fifth intermediate in the aqueous cleavage of the Si-N bond of SiH(NH2)2-NHSiH3 (a cluster model of hydrogen-rich nitride or polysilazane) by water (helped by H3PO4), 3 further explicit waters, etchant at 1 mol/L, associative path; at this point: adduct / ωB97M-V/SMD//B3LYP-D4 / Si-N Wiberg bond order (bond to the leaving group) 0.74 / IAO-derived charge of the silicon center 1.52 e / net atomic charge of the leaving N from IAO population analysis -1.18 e / Wiberg bond index of the newly formed Si–O bond 0.77
Si [Fd-3m], recoiling Si atom, bonded to 4 Si, 144-atom cell at 0 K, kicked about 3° off [211], 22° from pointing at a bonded neighbour, on a line that passes 0.9 Å from the Si atom 2.2 Å ahead / r2SCAN molecular dynamics / maximum kinetic energy of any atom other than the PKA at a recoil energy of 6.91 eV 3.4 eV / maximum kinetic energy of any atom other than the PKA at a recoil energy of 8.29 eV 3.8 eV / maximum kinetic energy of any atom other than the PKA at a recoil energy of 9.95 eV 4.5 eV / maximum kinetic energy of any atom other than the PKA at a recoil energy of 11.9 eV 5.5 eV / maximum kinetic energy of any atom other than the PKA at a recoil energy of 14.3 eV 6.6 eV / maximum kinetic energy of any atom other than the PKA at a recoil energy of 15.7 eV 7.2 eV
1H-TaS2 monolayer, free-standing, with one top-side S point vacancy and one Ru atom, where it lands from above, in a periodic sheet of 47 atoms / rev-vdW-DF2 / electron work function at the surface on the atom's side 5.88 eV
Sc in place of Al paired with O in place of N at the 180° domain wall on (21-30) in wurtzite AlN, an IDB* with a kink every 2½ cells, whose step moves those kinks, charge +1, defect at (0.333, 0.667, 0) and (0.667, 0.333, 0) of the non-polar parent's cell, one defect per 82 Å² of wall / LDA on r2SCAN+rVV10 geometries (remark: not checked against measurements; uncorrected for its images' field, which can attract the wall) / defect-to-DW binding energy (positive means attraction) 0.241 eV / absolute value of the defect energy difference between the two domains 0.000 eV
cyclo[CH(SiI3)CHCHCHCH]* ⟶ (Cp)* + SiI3* on NiSi(111) with mixed Ni/Si termination / r2SCAN+rVV10//rev-vdW-DF2 (remark: the same calculation in rev-vdW-DF2 missed its lab check) / activation energy from the adsorbed reactant 0.75 eV / transition-state energy referenced to the vapor-phase reactant -1.67 eV
amorphous Ga-Zn mixed oxide with a molar Ga-to-Zn ratio of 5:1, O atom (neighbours Zn at 1.94 Å (which has 4 O), Ga at 1.96 Å (5 O), Ga at 2.06 Å (4 O), Zn at 2.16 Å (4 O); 3.0 Å from the defect) at an O vacancy holding two H (charge +1; as one H on metal and a hydroxyl; the missing O was bonded to 3 Ga; nearest metals Ga at 1.8 Å, Ga at 1.9 Å, Ga at 2.3 Å, Zn at 2.8 Å and Ga at 3.0 Å) / r²SCAN (remark: not checked against measurements; a learned potential made the glass; this form is never the stable one in HSE06) / one-third of the trace of the ¹⁷O hyperfine tensor -86.0 MHz / smallest-magnitude ¹⁷O A-tensor principal component -72.0 MHz / intermediate-magnitude principal value of the ¹⁷O hyperfine tensor -73.0 MHz / principal value of A(¹⁷O) with the largest magnitude -112 MHz
wurtzite aluminium nitride, Ga substituting for Al, in its lowest form at each charge / r²SCAN (remark: not checked against measurements) / algebraically smallest eigenvalue of Pij, the elastic dipole tensor, in the 0 charge state (positive if the crystal expands) 2.2 eV / intermediate principal elastic dipole component, charge 0 (sign convention: positive = expansive) 2.2 eV / highest principal component of the elastic dipole tensor, P_max (charge state 0, positive for expansion of the host) 3.1 eV
reaction Al(CH3CH(CH2)CH3)2I* → Al(CH3CH(CH2)CH3)I* + CH3CH(CH2)CH3* on Al-terminated θ-CuAl2(001) / harmonic transition-state theory on rev-vdW-DF2 (remark: this method missed its lab check on barriers; an earlier saddle may be higher; no saddle was found on the path) / log10 of the forward rate constant in s⁻¹ at 200 °C 9.8 / log10 of the forward rate constant in s⁻¹ at 300 °C 10.5 / log10 of the forward rate constant in s⁻¹ at 400 °C 11.0 / log10(k_rev/s⁻¹) at 300 °C, per site at unit coverages 9.4 / log10 of the reactive sticking coefficient at 300 °C 0.0
dissociative (e,2e) ionization of gas-phase MgCl(SH) to SH⁺ and neutral MgCl / r2SCAN-D4//ωB97X-D3(BJ) (remark: not checked against measurements) / reaction threshold energy from thermochemistry at 0 K 13.79 eV
Zr2Ir [No. 140], r2SCAN structure / HSE06 + Boltzmann transport with a constant mean free path (remark: not checked against measurements; the lattice has imaginary phonons at 295 K in one or more functionals) / transverse ordinary magnetoresistance Δρ/ρ0 (three-axis mean, B × mean free path = 100 T·nm) 1.6 % / transverse ordinary magnetoresistance Δρ/ρ0 (three-axis mean, B × mean free path = 1000 T·nm) 42 % / orbital Δρ/ρ (B ∥ I, three-axis average, Bℓ = 100 T nm) 0.82 % / orbital Δρ/ρ (B ∥ I, three-axis average, Bℓ = 1000 T nm) 13 %
reaction NiH(tmeda)Cl* → Ni(tmeda)Cl* + H* on Al/Ni-terminated NiAl(110), tmeda: tetramethylethylenediamine / RPBE//rev-vdW-DF2 (remark: further bonds break past the saddle) / activation energy from the adsorbed reactant 0.55 eV
a shorted capacitor of polar (Pca21) HfO2 (001) between N-ended WN(0001) electrodes, 8 cation planes thick, NiAs-type WN strained to fit the film, abrupt single-domain model, polarization counted from cubic fluorite, at the interface that the polarization points away from / r2SCAN+rVV10 (remark: not checked against measurements; the electrode is strained by up to 6.7%; an electrode reconstructed) / out-of-plane separation Δz between the film's outermost cations and the electrode's terminating plane 3.79 Å / electrode rumpling (first atomic layer) 0.28 Å / Bader charge per unit area of the electrode half nearer the interface 2.45 e/nm² / mean Bader charge q_Bader of the film's outermost O -1.20 e / maximum O–cation rumpling at the film's termination (positive for O outward) 1.61 Å
the reaction Si2H6* + F* → SiH3SiH2* + HF* on Si-terminated IrSi(011) (axes b < a < c) / r2SCAN+rVV10//rev-vdW-DF2 (remark: not checked against measurements; an adsorbate has partly split) / reaction energy with each species adsorbed separately -0.55 eV
(Ba, Nb) co-doped monoclinic ZrO2 (P21/c) with 3.12% Ba and 6.25% Nb on the cation sites, stress-free, one quasi-random Zr29Nb2BaO64 cell / DFT-LDA / ⟨ε^S⟩, static relative permittivity 21.0 / minimum principal value of the static relative permittivity tensor at fixed strain 16.8 / middle principal static relative permittivity at fixed strain 22.2 / largest principal static dielectric constant at fixed strain 24.0
V_O filled by one H in amorphous In-Zn-O, In:Zn = 1:5, mean over sites / HISS (remark: a learned potential made the glass; not checked against measurements; leaves out sites that trap nothing, so probably too deep for the whole film; some of its traps are shallow in r2SCAN, and may ionise in a larger cell) / (+1/-1) thermodynamic transition level below the conduction band edge -0.60 eV / energy separation EC − ET for the +1/-1 transition, each charge state having made any downhill hop -0.63 eV
amorphous SiO2 slab with an areal density of 4.1 OH per nm², etch step (*O)2SiF2 + H2O(g) → (*O)SiF2(OH) + *OH (H2O breaking the Si-O back bond; once the site has reacted with 1 HF), at a site where one Si atom starts bonded to F at 1.57, F at 1.57, O at 1.61, O at 1.61 Å, 1.45 nm² cell / ωB97M-V//r2SCAN+rVV10 (remark: not checked against measurements; one patch of a glass that a learned potential made; one site of one small amorphous model; the surface is metastable, as it has a lower form) / E_ads before reaction (negative = bound) -0.73 eV / ΔE_rxn (separated reactants → product) -0.36 eV / energy of reaction at the most stable site found, referenced to the separated reactants -0.51 eV